Simulation summary

Ru5V4Nb (No. 123)
functional: r²SCAN
resistivity times mean free path along worst axis: 54.7 ×10⁻¹⁶ Ω m²

Al2Zn13 (No. 166)
functional: r²SCAN
shear modulus: 26.0 GPa
Young's modulus: 69.8 GPa
Poisson ratio: 0.34
density: 6.03 g/cm³
hydrostatic bulk modulus: 73.8 GPa
universal anisotropy index: 1.4

SrCs2Br2Cl2 (No. 139)
functional: r²SCAN+rVV10 shifted to the HSE06 gap
refractive index at long wavelengths: 1.63
electronic permittivity: 2.66
refractive index at 589 nm: 1.65
birefringence at long wavelengths: 0.016
birefringence at 589 nm: 0.017
Abbe number: 40

In2Rh2Ba (No. 139)
functional: r²SCAN
electrons per atom (filled shells, Ba 5p): 5.9
band centre from the Fermi level (filled shells, Ba 5p): -13.66 eV
electrons per atom (filled shells, Rh 4d): 8.6
band centre from the Fermi level (filled shells, Rh 4d): -1.99 eV
electrons per atom (filled shells, In 5s): 1.3
band centre from the Fermi level (filled shells, In 5s): -5.93 eV

NiN2S2 (No. 12)
functional: r²SCAN+rVV10
gap slope with pressure: -21.9 meV/GPa
calculated gap slope with log volume: 0.27 eV
calculated least direct gap slope with log volume: -0.16 eV
hydrostatic bulk modulus: 12.2 GPa

RhLaSb (No. 62)
functional: r²SCAN
absorption of a small sphere in water (400 to 700 nm): 13 μm²/μm³
absorption of a small sphere in water (700 to 1350 nm): 7.1 μm²/μm³

Be2ZnNa2O4 (No. 12)
functional: r²SCAN shifted to the HSE06 gap
refractive index at long wavelengths: 1.67
electronic permittivity: 2.80
refractive index at 589 nm: 1.69
birefringence at long wavelengths: 0.070
birefringence at 589 nm: 0.076
Abbe number: 52

C6H8CdI2N4 (C2/c)
functional: r²SCAN+rVV10
hole mass (along b): 0.32 m_e
hole mass (along c): 9.1 m_e

Ga9Co2Ca (No. 191)
functional: r²SCAN
colour CIELAB (L*): 82
colour CIELAB (a*): -1
colour CIELAB (b*): 2
colour CIELAB (C*): 2

calcium hafnate (No. 140)
functional: r²SCAN
mean Bader charge (Ca): 1.63 e
mean Bader charge (Hf): 2.69 e
mean Bader charge (O): -1.44 e

PtRbCs2O2 (No. 58)
functional: r²SCAN+rVV10
nearest neighbours (Pt–O): 1.94 Å
nearest neighbours (Cs–O): 2.86 Å
nearest neighbours (Rb–O): 2.98 Å

AlFeO3 (No. 62)
functional: r²SCAN+U
mean Bader charge (Fe): 1.90 e
mean Bader charge (Al): 2.59 e
mean Bader charge (O): -1.50 e

In8AgLi2 (No. 123)
functional: r²SCAN
colour CIELAB (L*): 93
colour CIELAB (a*): 0.00
colour CIELAB (b*): 1
colour CIELAB (C*): 1

In2Mo2O7(SeO3)2·H2O (C2/c)
functional: r²SCAN shifted to the HSE06 gap
refractive index at long wavelengths: 1.97
electronic permittivity: 3.86
refractive index at 589 nm: 2.02
birefringence at long wavelengths: 0.120
birefringence at 589 nm: 0.124
Abbe number: 26

Bi2MnZr3Sc3 (No. 189)
functional: r²SCAN
resistivity times mean free path along worst axis: 45.2 ×10⁻¹⁶ Ω m²

Ti5Mo (P4/mmm)
functional: r²SCAN
width of hyperbolic range: 0.00 eV
mean interband ε2 from 800 to 2500 nm: 45